m-HfO2 (010) slab in vacuum (P21/c, 6 cation layers), 1 O removed per 26 Å² of each surface, with 2 Cl added in place of each by r²SCAN+rVV10 (remark: not checked against measurements) → ECN of cation layer 1 from each surface, averaged over the two sides 5.2, ECN of cation layer 2 from each surface, averaged over the two sides 6.7, ECN of cation layer 3 from each surface, averaged over the two sides 6.8
slab model of the orthorhombic Pca21 Hf0.5Zr0.5O2 (001) surface (free-standing, 4 cation layers), polar axis along c, alternating Hf and Zr planes, 2 H2O adsorbed on each surface and 1 H⁺ transferred from the positive to the negative surface per 26 Å² cell by r²SCAN+rVV10 (remark: not checked against measurements) → ECoN in cation layer 1 (numbered from the positive face of the polarization) 6.7, ECoN in cation layer 2 (numbered from the positive face of the polarization) 6.8, ECoN in cation layer 3 (numbered from the positive face of the polarization) 6.7, ECoN in cation layer 4 (numbered from the positive face of the polarization) 6.8